formula  space group  theory  direct contribution to the absorption coefficient at 589 nm [per μm]
Ac3Re2O10 (actinium rhenium oxide)  C2/m  r²SCAN shifted to the HSE06 gap  11
Ag3PdF7 (silver palladium fluoride)  Cm  r²SCAN shifted to the HSE06 gap  31
Na2ZrSb2Se6  C2/m  r²SCAN+rVV10 shifted to the HSE06 gap  34
RbMgNiCl6 (rubidium magnesium nickel chloride)  C2  r²SCAN+U+rVV10 shifted to the HSE06 gap  11
CsCuSe4 (cesium copper selenide)  P2_12_12_1  r²SCAN+rVV10 shifted to the HSE06 gap  15
C11H8N3NiS4  P-1  r²SCAN+rVV10 shifted to the HSE06 gap  20
Cs2MnInCl6 (cesium manganese indium chloride)  R-3m  r²SCAN+U+rVV10 shifted to the HSE06 gap  3.5
Sr2AgN (strontium silver nitride)  R3m  r²SCAN+rVV10 shifted to the HSE06 gap  32